| Crystal | Space group | Method | Result |
|---|---|---|---|
| NaZn2InTe4 (110) surface | I-4 | r2SCAN meta-GGA | surface energy per unit area 0.33 J m-2 |
| Na2MnCl4 | Pbam | r2SCAN meta-GGA | bulk modulus B0 30 GPa |